DFT results

Ni7Mg (space group #225) | DFT (PBEsol) | V/N 10.9 A^3/atom
Ba2BiBr (space group #166), -1% biaxial strain in the (0001) plane | DFT (PBEsol) | calculated electronic band gap 0.62 eV
titania-II (space group #60) | DFT-LDA | calculated direct gap Eg,dir 2.604 eV; vs measured: TiO2 (anatase, I41/amd): smallest direct gap = 3.5 eV
Ga5N2As2Sb (space group #8) | DFT (r2SCAN) | formation energy from the elements -0.18 eV/atom